Q: What does DD-RSH-CAM, as a correction to r²SCAN give for the (100) face of Li$_4$KCsSe$_2$S in C2/m?
A: The EA (DD-RSH-CAM) is -1.14 eV and the DD-RSH-CAM ionization potential of the most stable surface is 3.16 eV.

Q: What does DD-RSH-CAM, as a correction to r²SCAN give for the (001) face of TeSe$_2$O$_6$ in P2$_1$/c (remark: the crystal distorts in a learned potential)?
A: The EA (DD-RSH-CAM) is 3.29 eV and the DD-RSH-CAM ionization potential of the most stable surface is 7.09 eV.

Task: estimate the DD-RSH-CAM, as a correction to r²SCAN result for the (011) surface of Cs8Pb7SnO12 in P1 (remark: about 0.4 eV more on a face of like energy).
Answer: EA (DD-RSH-CAM) 0.06 eV and DD-RSH-CAM ionization potential of the most stable surface 4.19 eV

Q: What does DD-RSH-CAM, as a correction to r²SCAN give for the (010) face of Al$_2$SrBaGe$_2$N$_6$ in Pc?
A: The EA (DD-RSH-CAM) is 0.36 eV and the DD-RSH-CAM ionization potential of the most stable surface is 5.03 eV.